Computed values

ωB97X-D3(BJ) run on protonolysis reaction Ga(C2H5)2Cl(g) + HCl(g) → Ga(C2H5)Cl2(g) + C2H6(g) finished: reacting Ga-C bond length in reactant 1 = 1.96 Å, Mayer bond order (MBO) of the reactive Ga–C bond in the first reactant = 1.03, q_Hirshfeld(Ga) in the first reactant = 0.51 e, length of the hydrogen–chlorine bond that reacts in the second reactant = 1.28 Å, Mayer bond order of the second reactant's reacting hydrogen–chlorine bond = 0.99